HSE06+D3 gives In₂Mg₂Se₅ (P3̄m1) a computed band gap of 1.6 eV. r2SCAN+rVV10 predicts that Cu₂PbTe₃ (Imm2) has an atomic volume of 29 A^3/atom.